- a-OsAl, quenched from the melt: DFT (PBEsol) (remark: a learned potential made the glass) typical nearest-neighbour Al–Al separation 2.64 Å, typical nearest-neighbour distance from Al to Os 2.51 Å, typical nearest-neighbour Os–Os separation 2.59 Å
- CuAl [C2/m], antisite disorder, long-range order parameter 0.50, where 1 is ordered and 0 random: DFT (PBEsol) (remark: not fully relaxed) typical Al–Al nearest-neighbor distance 2.66 Å, typical nearest-neighbor distance from Al to Cu 2.44 Å, typical Cu–Cu nearest-neighbor distance 2.49 Å
- amorphous Zr4Al3, melt-quenched: DFT (PBEsol) (remark: a learned potential made the glass) typical nearest-neighbour Al–Al separation 2.64 Å, typical nearest-neighbour distance from Al to Zr 2.80 Å, typical nearest-neighbour Zr–Zr separation 2.98 Å
- a-Sc80Al20, quenched from the melt: DFT (PBEsol) (remark: a learned potential made the glass) typical nearest-neighbour Al–Al separation 2.82 Å, typical nearest-neighbour distance from Al to Sc 2.83 Å, typical nearest-neighbour Sc–Sc separation 2.99 Å
- LiAl [Fd-3m], random substitution of aluminum by lithium, 6.2 defects per 100 lattice sites, i.e. 12% of the Al sublattice: DFT (PBEsol) typical Al–Al nearest-neighbor distance 2.72 Å, typical nearest-neighbor distance from Al to Li 2.73 Å, typical Li–Li nearest-neighbor distance 2.70 Å